Computed values

Formula; System; Method; ¹⁴N quadrupole coupling constant e²qQ/h [MHz]; N↑ − N↓ in the atom's Voronoi cell [electrons]
w-aluminium nitride; Cd_Al center, charge 0, spin 1/2, about C3v symmetry, nucleus: N with 3 Al at 1.90 Å and 1 Cd at 2.26 Å, with the most spin; r2SCAN on HSE06 geometries; 4.57; 0.505